Calculated properties

We ran RPBE//r²SCAN+rVV10 on the reaction OH(surface) + HBr(g) → Br(surface) + H2O(g) on β-phase Si$_{3}$N$_{4}$(0001) with 6.0 nm⁻² OH and 6.0 nm⁻² NH, with 2.0 nm⁻² OH exchanged for Br (surface unit cell of 1.50 nm²) (remark: not checked against measurements; the starting surface has a lower form) and found that its mean reaction energy (from zero up to this coverage) is 0.34 eV and its mean reaction energy (from 0.7 per nm² up to this coverage) is 0.32 eV.

We ran HISS on H_i defect in amorphous In-Sn-Zn oxide, cation ratio In:Sn:Zn = 3:1:2 (sample #6, 145 atoms) (remark: a learned potential made the glass; not checked against measurements) and found that its transition level below conduction band (+1/-1, between each charge's most stable site, counting only the hydride at -1) is -0.77 eV and its transition level below conduction band (+1/-1, between each charge's most stable site) is -0.52 eV.

When the reaction Cu(hfac)(cod)* → Cu(CF3C(O)CC(CF3)O)(cod)* + H* on Al-terminated θ-CuAl2(001) precovered with 21.9 Cu per nm² (1.83 nm² cell, cod: 1,5-cyclooctadiene, hfac: hexafluoroacetylacetonate) is calculated with optB88-vdW//rev-vdW-DF2 (remark: the same calculation in rev-vdW-DF2 missed its lab check on clean surfaces' barriers; the barrier may be far too high, as the path may not begin at the reactant's lowest pose; counts from the reactant's rearranged layer; the top may be too high, as its layer is in a higher form than the reactant's; the layer is metastable), the energy of the transition state relative to the gas-phase reactant is -0.77 eV.

We ran DFT-r2SCAN on an O atom (bonded to 3 In; 3.72 Å from the defect) at interstitial H (charge -1; as H on metal; nearest metals Zn at 1.6 Å, Zn at 2.4 Å, In at 2.7 Å, In at 3.3 Å and In at 3.4 Å) in non-crystalline In-Zn oxide of metal composition In:Zn = 2:1 (remark: not checked against measurements; a learned potential made the glass; usually not the lowest form at this charge; without the cell's charged background, about 0.2 eV higher per unit of positive charge; with the core hole its sign may differ) and found that its initial-state O 1s binding-energy shift (relative to its element's mean in the defect-free film) is -0.21 eV and its initial-state O 1s binding-energy shift (relative to the same atom without the defect) is -0.17 eV.